Calculated properties

Fe (Fm-3m, cubic), (0 0 1)-oriented surface, 3.4 Å film; vdW-DF-cx (remark: doubtful); surface energy: 3.19 J/m² [experimental value: Fe (phase not stated): mean surface energy = 1.95 J/m² (crystal-vapor)]
Ti₂HfCN₂ (Imm2, orthorhombic), (0 1 0)-oriented surface, 8.7 Å film; PET-OMat-S (machine-learned potential); surface energy: 1.25 J/m²